Computed values

Formula & System & Functional & net charge on each F atom from Hirshfeld population analysis [e] & Hirshfeld charge on each C atom that bears no H [e] & net Hirshfeld charge on the CH2 fragment [e] \\
\hline
gaseous CF3CH2CF3 & name: 1,1,1,3,3,3-hexafluoropropane & ωB97X-D3(BJ) & -0.08 & 0.21 & 0.04 \\